formula, symmetry, system, method, remark, highest phonon wavenumber at q = 0 (without LO–TO splitting) [cm-1]
HfO₄Ti, No. 7, "-2.4% (001) biaxial strain, out-of-plane dimension fixed", PET-OMat-S (machine-learned potential), without LO-TO splitting, 801
In2PAs, P-4m2, -1.5% biaxial strain in the (001) plane, GFN1-xTB (tight binding), without LO-TO splitting, 332
C₂HfVW, No. 160, -, PET-OMAD-S (machine-learned potential), without LO-TO splitting, 678
Hf₃MoN₄, No. 65, -, PET-OMat-S (machine-learned potential), without LO-TO splitting, 544
CdZnO2, P-4m2, -2.4% biaxial strain in the (001) plane, PBEsol, without LO-TO splitting, 514
Mn3Ni5, Im-3m, -, PET-OMat-S (machine-learned potential), without LO-TO splitting, 288
Hg5S3Te2, I4/mmm, -, PET-OMat-S (machine-learned potential), without LO-TO splitting, 258
B2 CoFe, -, "+2% (001) biaxial strain, out-of-plane dimension fixed", SevenNet-l3i5 (machine-learned potential), without LO-TO splitting, 162